Calculated properties

crystal & symmetry & case & theory & remark & result \\
\hline
pristine Mo(110) & - & bis(ethylbenzene)molybdenum adsorbed on a full inhibitor layer of butylphosphonic acid (bound by BuPO3H2 → PC4H10O3* + ½ H2; 5.9 per nm²), less one molecule per cell,, lateral cell area: 1.54 nm² & transition-state theory on optB88-vdW//r2SCAN+rVV10 & not checked against measurements; the reference layer relaxed to a lower form; with estimated vibrations & log10 of the rate constant of molecular desorption in s⁻¹ (150 °C) 10.7; log10 of the rate constant of molecular desorption in s⁻¹ (250 °C) 12.2 \\
SiHCl$_{2}$(ads) → SiCl$_{2}$(ads) + H(ads) on CoSi$_{2}$(110) with mixed Co/Si termination & - & - & optB88-vdW//rev-vdW-DF2 & not checked against measurements & reaction energy (each species adsorbed separately) 0.02 eV \\
monoclinic HZO (HfZrO$_{4}$) & Pc & complex of nitrogen substituting for oxygen and a vacant oxygen site, polar orthorhombic host with alternating hafnium and zirconium (001) planes, +3 charge state, on two oxygen sites, one with 2 Hf neighbors at 2.04–2.14 Å and 1 Zr at 2.17 Å, one with 2 Zr at 2.03–2.16 Å and 1 Hf at 2.13 Å & r²SCAN & such values missed their lab check, which had only other elements; the frozen core may make Hf's shifts 10 to 20% too large & initial-state Hf 4f binding-energy shift from the perfect crystal (one atom 1.8 Å from the defect's centre) 0.32 eV; initial-state Hf 4f binding-energy shift from the perfect crystal (one atom 2.7 Å from the defect's centre) 0.36 eV \\
potassium interstitial in amorphous Al$_{2}$SiO$_{5}$ & - & charge: +1, configurational average over supercells & r2SCAN+rVV10 on r2SCAN geometries & not checked against measurements; a learned potential made the glass; a lower path may be missing & barrier to migrate 10 Å from its lowest site 2.74 eV \\
cubic aluminum (Al) & Fm$\bar{3}$m & self-supporting film (orientation (111), thickness 5.07 nm), 22-layer slab & RPBE on rescaled r2SCAN geometries & not checked against measurements & excess energy over the bulk crystal (0 K) 0.030 eV/atom; excess energy per nominal surface area (0 K) 0.74 J/m² \\
wurtzite GaN & P63mc & Sr on Ga's site, in its lowest form at each charge & DD-r2SCAN & not checked against measurements & lowest principal value of the elastic dipole (positive if it expands the crystal) (charge -1, Fermi level at the valence band top) 19.7 eV; middle principal value of the elastic dipole (positive if it expands the crystal) (charge -1, Fermi level at the valence band top) 20.6 eV; highest principal value of the elastic dipole (positive if it expands the crystal) (charge -1, Fermi level at the valence band top) 20.6 eV \\
solution-phase reaction Si(OCH$_{2}$CH$_{3}$)$_{4}$ + H$_{2}$O → CH$_{3}$CH$_{2}$OH + Si(OH)(OCH$_{2}$CH$_{3}$)$_{3}$ (solvent: water) & - & undissociated species, c = 1 mol/L, pure H2O as implicit solvent only & PBE0-D3(BJ)/SMD//B3LYP-D4 & checked against only a few measurements & Gibbs energy of reaction at 25 °C -16.5 kJ/mol \\
CH$_{3}$C(CH$_{3}$)NH on W(110) & - & - & detailed balance with unit sticking on r2SCAN+rVV10//rev-vdW-DF2 & the same calculation in rev-vdW-DF2 missed its lab check on binding energies & log10 of the desorption rate constant in s⁻¹ (200 °C) -8.2; log10 of the desorption rate constant in s⁻¹ (300 °C) -3.5; log10 of the desorption rate constant in s⁻¹ (400 °C) -0.3 \\
reaction of [Ir(NH$_{3}$)$_{3}$(H$_{2}$O)$_{3}$]³⁺ with NH$_{3}$ in water to yield [Ir(NH$_{3}$)$_{4}$(H$_{2}$O)$_{2}$]³⁺ and H$_{2}$O & - & - & ωB97M-V/SMD//B3LYP-D4 with no outer waters & this method missed its lab check; the method's mean absolute error on like measurements is 8.1 log units & log10 of the binding constant at 25 °C 11.7; standard Gibbs energy of reaction at 25 °C -66.8 kJ/mol \\
Co native oxide surface model: wurtzite CoO(0001), 5.7 OH/nm², all bridging & - & reaction Ru(tmm)(CO)3 → C7H5O3Ru* + H* (by C-H scission, and then H2O leaves to the gas; Ru(tmm)(CO)3 = tricarbonyl(trimethylenemethane)ruthenium) at a full inhibitor layer of acetic acid (bound by AcOH + OH* → C2H3O2* + H2O; 5.7 per nm²), less one molecule per cell,, lateral cell area: 1.40 nm² & HSE06-D3(BJ)//r2SCAN+rVV10 & not checked against measurements & reaction energy (from the separated reactants to the adsorbed products) 0.47 eV; reaction energy (from the separated reactants to the separated products) 1.32 eV \\
surface reaction Ta(CH$_{3}$C(CH$_{2}$)(CH$_{3}$)N)(ads) → Ta(ads) + CH$_{3}$C(CH$_{2}$)(CH$_{3}$)N(ads) on Al$_{3}$Ta(110) (Al termination) & - & - & RPBE//rev-vdW-DF2 & the surface itself rearranges & activation barrier from the adsorbed reactant 2.18 eV \\
gas-phase dissociation MoEtCl4⁻ → MoEtCl3⁻ + Cl & - & - & ωB97M-V//ωB97X-D3(BJ) & not checked against measurements & dissociation energy at 0 K 3.45 eV \\
zinc-blende-type GaN alloyed with Hf, with cation-site fractions of 18.8% Hf and 6.25% compensating vacancies & - & no applied stress, one SQS realization with cell contents Ga$_{36}$Hf$_{9}$N$_{48}$ & HSE06 on r2SCAN+rVV10 geometries & not checked against measurements & highest filled level relative to the wurtzite phase's (aligned at the anions) -0.28 eV; lowest empty level relative to the wurtzite phase's (aligned at the anions) -0.19 eV \\
Pt_2 supported on hydroxylated α-Al$_{2}$O$_{3}$ (0001) with 15.3 bridging OH/nm² & - & unreacted with the surface & rev-vdW-DF2 & the same calculation in r2SCAN+rVV10 missed its lab check & energy of the heaped or upright form less the flat-lying form -0.89 eV \\
beta-gallia & - & iron substituting for gallium, charge 0, spin 5/2, on the Ga site with 6 O at a mean 2.00 Å, about Cs symmetry, nucleus: O with 3 Ga at 1.86 to 2.07 Å and 1 Fe at 2.05 Å, 2.05 Å from the atom with the most spin & PBEsol on HSE06 geometries & - & isotropic ¹⁷O hyperfine coupling a -9.99 MHz; axial ¹⁷O hyperfine coupling b (A∥ = a + 2b) -2.99 MHz; quadrupole coupling eQVzz/h of ¹⁷O -2.67 MHz; net spin on the atom (in its Voronoi cell) 0.104 electrons \\
hexagonal La$_{2}$O$_{3}$(0001) hydroxylated to 10.0 OH/nm² & - & reaction O-Hf(C5H5)(NMe2)2* + H2O → O-Hf(C5H5)(NMe2)(OH)* + HNMe2 (co-reactant's ligand exchange; following O-H* + HfCp(NMe2)3 → O-Hf(C5H5)(NMe2)2* + HNMe2; the grafted Hf is bonded to one O and one OH of the surface), 1.20 nm² slab cell & RPBE//r2SCAN+rVV10 & not checked against measurements & adsorption energy before reaction (negative if bound) -0.32 eV; reaction energy (from the separated reactants to the adsorbed products, before desorption) -0.06 eV \\